At the r²SCAN level, La<sub>2</sub>Pt<sub>3</sub>AuSi<sub>4</sub> [P-4m2] shows an interband ε2 (3 eV) of 11 and an interband ε2 (5 eV) of 8.7.
According to r²SCAN, the 119Sn Mössbauer spectrum of CaSnGe [P3m1] has an isomer shift against CaSnO3 or SnO2 (Sn) of 2.06 mm/s, a quadrupole splitting (Sn) of 0.80 mm/s, a field gradient Vzz (Sn) of -9.69 ×10²¹ V/m² and a field gradient's asymmetry (Sn) of 0.00.
According to r²SCAN, Rh5Sn [Cmmm] has an elastic constant (C44) of 132 GPa, an elastic constant (C55) of 131 GPa and an elastic constant (C66) of 117 GPa.
According to r2SCAN+U+rVV10, MgMnBr<sub>6</sub> [P-31m] has a mean Bader charge (Mg) of 1.71 e, a mean Bader charge (Mn) of 1.43 e and a mean Bader charge (Br) of -0.52 e.
According to r2SCAN+rVV10, Sr<sub>2</sub>LaSb<sub>2</sub> [P-3m1] has a reflectance (450 nm) of 33 %, a reflectance (550 nm) of 40 %, a reflectance (633 nm) of 36 % and a reflectance (650 nm) of 35 %.
At the r²SCAN level, Y<sub>3</sub>Ni<sub>7</sub>Si<sub>4</sub> [C2/m] shows a states at the Fermi level of 0.52 per eV per atom.
According to r²SCAN, RbAl(SeO<sub>3</sub>)(SeO<sub>4</sub>) [R-3m] has an electron mass (in the ab plane) of 0.44 m_e.
According to r²SCAN, Ti<sub>4</sub>W<sub>2</sub>Al<sub>3</sub>C<sub>3</sub> [C2/c] has a resistivity times mean free path along worst axis of 57.1 ×10⁻¹⁶ Ω m².
According to r²SCAN, Ti2CoRhBi2 [Pm] has a mean Bader charge (Ti) of 1.38 e, a mean Bader charge (Co) of -0.88 e, a mean Bader charge (Rh) of -1.29 e and a mean Bader charge (Bi) of -0.29 e.
At the r²SCAN level, SrLa<sub>12</sub>Co<sub>6</sub> [Im-3] shows a field gradient Vzz (Sr) of 0.15 ×10²¹ V/m², a field gradient's asymmetry (Sr) of 0.58, a quadrupole coupling size (Sr) of 1.11 MHz, a highest NQR line (Sr) of 0.180 MHz, a field gradient Vzz (La) of -10.4 ×10²¹ V/m² and a field gradient's asymmetry (La) of 0.46.
At the r²SCAN level, ullmannite-type PdSbS shows a mean Bader basin volume (Pd) of 18.0 Å³, a mean Bader basin volume (Sb) of 21.8 Å³ and a mean Bader basin volume (S) of 21.1 Å³.
At the r2SCAN+rVV10 level, NH4AsO2 [P21/c] shows a hole mass (along b) of 1.2 m_e, a hole mass (at 3° from the normal to the ab plane) of 4.6 m_e and a hole mass (at 3° from a) of 12 m_e.
According to r2SCAN shifted to the HSE06 gap, Sr<sub>2</sub>TaN<sub>3</sub> [C2/c] has a refractive index at long wavelengths of 2.30, an electronic permittivity of 5.28, a refractive index at 589 nm of 2.41, a birefringence at long wavelengths of 0.049, a birefringence at 589 nm of 0.037 and a Abbe number of 15.
At the r²SCAN level, GdYCu<sub>2</sub>O<sub>2</sub>S<sub>2</sub> [P4mm] shows an electron density of states mass of 0.39 m_e, an effective density of conduction states at 300 K of 6.2e+18 per cm³, a distance to the next conduction band of its spin of 0.45 eV, a hole mass of 1.2 m_e, a hole density of states mass of 2.8 m_e and an effective density of valence states at 300 K of 1.2e+20 per cm³.
At the r²SCAN level, Nd<sub>2</sub>Co<sub>15</sub>Ga<sub>2</sub> [R-3m] shows a bulk modulus of 153 GPa.
At the r²SCAN level, Ni<sub>3</sub>GaB [P6<sub>3</sub>/mmc] shows an electrons per atom (filled shells, B 2p) of 2.7 and a band centre from the Fermi level (filled shells, B 2p) of -5.20 eV.
According to r²SCAN, ScCu<sub>2</sub>Zn<sub>2</sub>Ga<sub>2</sub> [C2/m] has a bulk modulus of 96 GPa.
According to r²SCAN, La<sub>5</sub>Re<sub>2</sub>O<sub>12</sub> [C2/m] has a volume of 15.2 Å³/atom.
According to r²SCAN, HfIn [C2/m] has a volume of 21.8 Å³/atom.
At the r²SCAN level, MgPd<sub>3</sub>Au [C2/c] shows a states at Fermi level with spin-orbit coupling of 0.36 per eV per atom.
At the HSE level, Ca2TiTaO6 [C2/m] shows a computed least direct gap of 1.86 eV and a computed band gap with spin-orbit coupling of 1.60 eV.
At the r²SCAN level, La2Au4Ge3Bi [P-4m2] shows a nearest neighbours (Au–Ge) of 2.47 Å, a nearest neighbours (Au–Bi) of 2.85 Å and a nearest neighbours (La–Ge) of 3.37 Å.
At the r²SCAN level, La<sub>2</sub>RuRhP<sub>2</sub>O<sub>2</sub> [P-4m2] shows a shear modulus of 61.5 GPa, a Young's modulus of 157 GPa, a Poisson ratio of 0.28, a density of 6.89 g/cm³, a hydrostatic bulk modulus of 111 GPa and a universal anisotropy index of 0.91.
At the r²SCAN level, Sc<sub>3</sub>Pd<sub>2</sub>Zn<sub>3</sub> [P-62m] shows a bulk modulus of 93 GPa.
At the r2SCAN+rVV10 level, KAgPuBr<sub>5</sub> [C2/c] shows a nearest neighbours (Ag–Br) of 2.67 Å, a nearest neighbours (Pu–Br) of 2.85 Å and a nearest neighbours (K–Br) of 3.20 Å.
According to r2SCAN+rVV10, C<sub>8</sub>H<sub>9</sub>CuN<sub>5</sub>O<sub>3</sub>S [P-1] has an electron effective mass of 24.00 m_e.
According to r²SCAN, NbAu<sub>2</sub>Zn [P4/mmm] has a states at Fermi level with spin-orbit coupling of 0.65 per eV per atom.
At the r²SCAN level, Ac<sub>5</sub>Am [Cmmm] shows a magnetic moment of 1.36 μB/atom.
According to r²SCAN, Rb<sub>3</sub>CaHg<sub>2</sub>F<sub>9</sub> [P-3m1] has an electron effective mass of 0.56 m_e.
At the r2SCAN+U level, K2SrPuO4 [P2/m] shows a magnetic moment of 0.00 μB/atom.
At the r2SCAN+U level, Li<sub>3</sub>MnNbO<sub>6</sub> [C2] shows an effective density of valence states at 300 K of 1.5e+20 per cm³, a distance to the next valence band of its spin of 0.14 eV and a distance to the valence top of the other spin of 0.31 eV.
At the r²SCAN level, Fe<sub>5</sub>Co<sub>4</sub>Ge [C2/m] shows a plasma frequency of 4.83 eV, a rms Fermi velocity of 5.77 ×10⁵ m/s, a resistivity times mean free path of 14.9 ×10⁻¹⁶ Ω m², a lowest plasma frequency of 4.58 eV, a highest plasma frequency of 5.01 eV and a resistivity times mean free path along best axis of 13.5 ×10⁻¹⁶ Ω m².